Computed values

| Compound | Case | Theory | Remark | Result |
|---|---|---|---|---|
| amorphous-phase Ga2O3 | Ga atom (bonded to 4 O; 3.77 Å from the defect) at an O vacancy with one H 2.5 Å away (charge -1; as H on metal; the missing O was bonded to 3 Ga; the metals nearest to the vacant site are Ga at 1.1 Å, Ga at 1.6 Å, Ga at 2.5 Å, Ga at 3.1 Å and Ga at 3.4 Å) | HSE06 on r2SCAN geometries | such values missed their lab check; a learned potential made the glass; metals trap two of the electrons | nuclear quadrupole coupling constant C_Q of ⁷¹Ga -17.5 MHz |
| wurtzite gallium nitride | Vac(N)-As(N) complex, net spin 1 μB at charge 0 and 0 μB at charge -1 | HSE06 hybrid DFT | such barriers missed their lab check, and real ones can be far lower | classical barrier for electron capture at charge state 0 (configuration-coordinate diagram) 0.03 eV; Marcus activation energy for electron capture by the defect in charge state 0 0.03 eV; height of the crossing point above the initial-state minimum in the configuration coordinate diagram, hole capture at q = -1 2.44 eV; Marcus activation energy for hole capture by the defect in charge state -1 1.60 eV |